DFT results

Formula; Symmetry; Theory; ΔE_f per Mg atom (RPA) [eV]
magnesium osmium germanide MgOsGe2; No. 63; derived from the RPA on formation and cohesion (on PBEsol's orbitals); -0.65
magnesium ruthenium tin antimonide Mg2Ru5Sn2Sb; No. 12; derived from the RPA on formation and cohesion (on PBEsol's orbitals); -1.05